PBEsol + defect scattering theory run on nickel silicide (NiSi) (space group Pnma), cobalt replacing nickel (CoNi) (remark: not checked against measurements) finished: orientationally averaged specific residual resistivity (dilute limit) = 2.06 μΩ cm per at.%
LAK run on Al replacing Hf in the TiN(001)/m-HfO2(010)/TiN(001) MIM stack, 8.5 Å from the electrode's outer plane at interface 1, in the monoclinic HfO2, at a site bonded to 7 O, 9.4×10¹³ per cm² (remark: one site in one model; not checked against measurements) finished: defect formation energy, Fermi level at that of the electrode, fcc Al and hcp Hf references = 1.44 eV
scalar-relativistic r2SCAN run on two-atom system of uncharged Mn and Br in free space, lowest electronic state found finished: ΔE from the lowest to the next-lowest electronic configuration found at R = 0.25 Å = 0.22 eV, ΔE from the lowest to the next-lowest electronic configuration found at R = 0.3 Å = 0.02 eV, ΔE from the lowest to the next-lowest electronic configuration found at R = 0.35 Å = 0.55 eV, ΔE from the lowest to the next-lowest electronic configuration found at R = 0.4 Å = 0.14 eV, ΔE from the lowest to the next-lowest electronic configuration found at R = 0.45 Å = 0.32 eV, ΔE from the lowest to the next-lowest electronic configuration found at R = 0.5 Å = 0.33 eV
rev-vdW-DF2 run on IrF3 adsorbed on Si-terminated IrSi(011) (axes b < a < c) (remark: this method missed its lab check on binding energies; some starts fell apart, so it may be short-lived) finished: ΔG_ads (harmonic approximation, 200 °C, 10 Pa) = -3.66 eV, ΔG_ads (harmonic approximation, 300 °C, 10 Pa) = -3.37 eV, ΔG_ads (harmonic approximation, 400 °C, 10 Pa) = -3.08 eV
r2SCAN+rVV10//rev-vdW-DF2 run on CH3N(C)CH2CNCH3 adsorbed on Ni(111) (remark: the same calculation in rev-vdW-DF2 missed its lab check) finished: ΔE_form with CH4, NH3 and H2 gases as the energy reference = 5.78 eV
ωB97M-V//ωB97X-D3(BJ) run on the gas-phase dissociative ionization e⁻ + AlMe(nBu) → AlMe + nBu⁺ (rearranged) + 2 e⁻ (remark: not checked against measurements) finished: 0 K thermochemical threshold energy = 8.50 eV
HSE06 on r2SCAN geometries run on a-InGaZnO4 cooled at a rate of 270 × 10¹² K/s, 24 Ga atoms, defect-free, quenched sample 4 (remark: such values missed their lab check; a learned potential made the glass) finished: overall mean magnitude of the ⁷¹Ga NMR quadrupolar coupling C_Q = 15.8 MHz, mean absolute ⁷¹Ga quadrupolar coupling constant C_Q over the 12 sites coordinated by 4 O atoms = 16.1 MHz, mean absolute ⁷¹Ga quadrupolar coupling constant C_Q over the 11 sites coordinated by 5 O atoms = 14.6 MHz
PBEsol run on adsorbed manganese cluster of 6 atoms on clean TiN(100), unreacted with the surface (remark: the same calculation in r2SCAN+rVV10 missed its lab check) finished: energy of the heaped or upright form less the flat-lying form = -0.35 eV
DD-RSH-CAM run on ZrSiO4 (space group I4_1/amd), gadolinium replacing zirconium (GdZr) (remark: a lower state may be missing; a further charge may be stable; this method missed its lab check) finished: lowest stable charge state = -1 e
harmonic transition-state theory on RPBE//rev-vdW-DF2 run on H-transfer step from adsorbed CHOH to the Mo(110) surface, CHOH* → COH* + H* finished: log10 of the forward rate constant in s⁻¹ at 200 °C = 13.0, log10 of the forward rate constant in s⁻¹ at 300 °C = 13.1, log10 of the forward rate constant in s⁻¹ at 400 °C = 13.1, log10 kb (s⁻¹ per site, unit coverages) at 300 °C = 4.1
DD-r2SCAN run on Si, tin at a substitutional site neighboring a carbon interstitial (Sn_{Si}–C_{i}), in its lowest form at each charge finished: charge-state transition level (0/−1) referenced to the VBM = 0.97 eV, pressure coefficient of the (0/-1) charge transition level with respect to the valence band edge = -7 meV/GPa, d[EC − ε(0/-1)]/dP = -10 meV/GPa
binary-encounter-Bethe (BEB) theory on Hartree-Fock orbitals with an ωB97M-V threshold run on gaseous InH3(OMe2), name: (dimethyl ether)trihydridoindium (remark: not checked against measurements) finished: total cross section for ionization by electron impact at 70 eV = 12.3 Å², total cross section for ionization by electron impact at 100 eV = 12.1 Å², total cross section for ionization by electron impact at 200 eV = 9.86 Å², total cross section for ionization by electron impact at 500 eV = 5.98 Å², total cross section for ionization by electron impact at 1000 eV = 3.69 Å²
r2SCAN with half a core hole run on amorphous InGaZnO_x (In/Ga/Zn molar ratio 3/1/1), O atom (neighbours In at 2.11 Å (which has 5 O), In at 2.14 Å (6 O), In at 2.18 Å (6 O), In at 2.31 Å (4 O); 2.59 Å from the defect) at an O vacancy (charge 0; the missing O was bonded to 4 In; nearest metals In at 1.9 Å, In at 2.0 Å, In at 2.6 Å, In at 2.6 Å and In at 3.6 Å), 1 eV broadening, energy scale calibrated to ZnO's measured peak (remark: such values missed their lab check; a learned potential made the glass) finished: onset energy of the oxygen K-edge NEXAFS spectrum at the 0.25 Mb level = 531.26 eV, O K-edge XAS centroid (528–548 eV) = 538.43 eV, O K-edge NEXAFS peak position (1st of 4) = 533.9 eV, E_peak (O K-edge XAS, 2nd of 4 peaks) = 536.5 eV, energy position of peak 3 of 4 in the O K-edge absorption spectrum = 539.0 eV, O K-edge XANES peak energy (peak 4 of 4) = 540.8 eV
ωB97M-V/SMD//B3LYP-D4 run on first transition state in the aqueous cleavage of the Si-N bond of Si(OSi(OH)3)(OH)2-NHSiH3 (a cluster model of nitride with silica on it) by HF, 3 further explicit waters, etchant at 1 mol/L, associative path; at this point: Si-F forms finished: Wiberg bond index of the Si–N bond to the leaving group = 0.51, q_IAO(central Si) = 1.90 e, charge of the departing N atom in the intrinsic atomic orbital basis = -0.94 e, forming-bond Si–F Wiberg index = 0.17
rev-vdW-DF2 run on surface reaction Al(CH3CH(CH2)CH3)Br(ads) → AlBr(ads) + CH3CH(CH2)CH3(ads) on Al-terminated γ-TiAl(110) (remark: this method missed its lab check) finished: activation energy (Ea) relative to the adsorbed reactant state = 0.42 eV
HSE06-D3(BJ)//r2SCAN+rVV10 with a ωB97M-V cluster correction run on amorphous SiO2 with a surface OH density of 4.1 nm⁻², etch step (*O)2SiF2 + FNO(g) → (*O)SiF3 + *ONO (FNO breaking the Si-O back bond; once the site has reacted with 1 HF), at the Si that starts bonded to F at 1.57, F at 1.58, O at 1.60 and O at 1.61 Å, whose 1.61 Å bond breaks, 1.45 nm² cell (remark: r2SCAN+rVV10 missed its lab check on barriers; a lower path may exist; one patch of a glass that a learned potential made; one site of one small amorphous model; the surface is metastable, as it has a lower form) finished: activation energy Ea with respect to the adsorbed reactant state = 0.48 eV, ETS (relative to separated reactants) = 0.05 eV, reverse activation energy = 0.40 eV